Simulation summary

Compound	Symmetry	Case	Method	Remark	Result
gaseous C4F10	-	name: decafluorobutane	B2GP-PLYP-D3(BJ)//ωB97X-D3(BJ)	not checked against measurements	adiabatic electron affinity (anion strongly elongated) 0.04 eV; VDE of the anion (substantial bond elongation) 3.07 eV
wurtzite beryllium monoxide	P6₃mc	defect pair of a vacancy on the oxygen sublattice and fluorine incorporated on the oxygen sublattice, charge +1	DFT-r2SCAN	such values missed their lab check, which had only other elements	initial-state shift in Be 1s core-electron binding energy (ΔCEBE) from its perfect-crystal value, for a single atom 1.2 Å from the defect center 1.26 eV; initial-state shift in Be 1s core-electron binding energy (ΔCEBE) from its perfect-crystal value, for a single atom 1.9 Å from the defect center 1.13 eV; Be 1s ΔBE (initial state, defective minus perfect crystal, 2-atom average at 2.1 Å from the defect center) 0.86 eV; Be 1s ΔBE (initial state, defective minus perfect crystal, 2-atom average at 2.7 Å from the defect center) 1.11 eV; initial-state shift in Be 1s core-electron binding energy (ΔCEBE) from its perfect-crystal value, for a single atom 2.9 Å from the defect center 0.71 eV